{"formula": "pristine Cu2O(111)", "case": "Al atom (in C4H10Al; bonded to 2 C, and to 2 O of the surface) of reacted AlEt3 (split into C4H10Al (on Cu and O) and C2H5O (with O from the slab, with no bond to the surface)), adsorption density 0.81 nm⁻²", "xc": "r2SCAN+rVV10", "remark": "another termination may be more stable; the surface is metastable, as it has a lower form; other products may be lower", "d_min(Al–C) [Å]": 2.00, "largest bond length d(Al–C) [Å]": 2.01, "shortest Al(adsorbate)–O(surface) bond length [Å]": 1.80, "longest adsorbate–surface Al–O bond [Å]": 1.83, "vertical offset Δz from the highest non-H atom of the pre-adsorption surface [Å]": 1.4}